Simulation summary

Formula & Symmetry & Case & Method & Remark & Result \\
\hline
amorphous Al2O3/amorphous InGaZn4O7 heterostructure & - & Zn atom (bonded to 1 H at 1.69 Å and 3 O at 1.92 to 1.98 Å; bonded to the added H; 1.4 Å into the amorphous InGaZn4O7 from the interface) at an O vacancy with added 2 H (charge +2; 1.4 Å into the amorphous Al2O3 from the interface) in a stack & PBEsol ΔSCF on HSE06 geometries & atoms' shifts narrowly missed their lab check; one small model of the interface; includes a wider rearrangement of the stack & core-level Zn 2p binding-energy shift (relative to the same atom without the defect) 0.47 eV; initial-state part of the Zn 2p shift (relative to the same atom without the defect) 0.80 eV; final-state (screening) part of the Zn 2p shift (relative to the same atom without the defect) -0.33 eV \\
Si-O bond-breaking step for hydridosilsesquioxane (cluster model SiH3-OSiH3) reacting with OH⁻ in water & - & with 3 extra explicit water molecules and 1 M etchant, via an associative route & DLPNO-CCSD(T)/CBS//B3LYP-D4 plus ωB97M-V/SMD solvation & this method missed its lab check; rough, as its top isn't a saddle & Gibbs energy barrier at 25 °C (largest rise from the reactants or any minimum reached first) 39.1 kJ/mol; log10 of the Eyring rate per bond in s⁻¹ (25 °C, 1 mol/L of etchant) 5.9 \\
a-InGaZnO4 (cooling rate 270 K/ps) & - & O atom (neighbours Ga at 1.87 Å (which has 4 O), Ga at 1.89 Å (4 O), Ga at 2.04 Å (4 O); 2.21 Å from the defect) at an O vacancy holding two H (charge 0; as two H on metals; the missing O was bonded to 2 In and 2 Ga; nearest metals Ga at 1.8 Å, In at 2.1 Å, Ga at 2.4 Å, In at 2.5 Å and In at 3.6 Å) & LAK on r2SCAN geometries & such values missed their lab check; a learned potential made the glass & quadrupole coupling C_Q of ¹⁷O 5.33 MHz; field-gradient asymmetry η 0.44 \\
gas-phase reaction ScCp2Cl → ScCp2 + Cl & - & - & a collision-limit estimate on r2SCAN-D4//PBE0-D3(BJ) with Lindemann falloff & not checked against measurements & log10 of an upper bound on the rate constant in s⁻¹ (300 °C, in 100 Pa of N2) -27.2 \\
an isolated pair of neutral P and Ti atoms & - & lowest electronic state found, relative to the separate atoms & scalar-relativistic CCSD(T) & not checked against measurements & interaction energy (1 Å apart) 70.62 eV; interaction energy (1.1 Å apart) 44.23 eV; interaction energy (1.2 Å apart) 28.07 eV; interaction energy (1.3 Å apart) 17.91 eV; interaction energy (1.4 Å apart) 10.98 eV; interaction energy (1.5 Å apart) 5.998 eV \\
β-Si3N4(0001) with 6.0 NH2 and 6.0 NH per nm² & - & reaction N-H* + AlMe3 → N-AlMe2* + CH4 (first ligand exchange), 1.50 nm² cell & HSE06-D3(BJ)//r2SCAN+rVV10 & not checked against measurements & adsorption energy before reaction (negative if bound) -1.57 eV; reaction energy (from the separated reactants to the separated products) -1.40 eV; reaction energy (from the separated reactants to the separated products, at the best site found) -1.84 eV; reaction energy (from the separated reactants to the adsorbed products, before desorption) -1.55 eV; desorption energy of the gaseous product 0.16 eV \\
AlMe3 adsorbed on GaAs(100)-(2×2), ending in As-S pairs & - & molecular adsorption, coverage 0.78 nm⁻² & RPBE-D3//r2SCAN+rVV10 & not checked against measurements; at best metastable, as a reacted form is lower in r2SCAN+rVV10 & adsorption energy (against half a free Al2Me6 molecule) -0.47 eV \\
AlSb & F-43m, no. 216 & anti-phase boundary on the (110) plane, with lateral offset from the ideal structure, compressive in-plane strain of 2% along both axes & LDA on r2SCAN geometries & not checked against measurements & fault energy 441 mJ/m² \\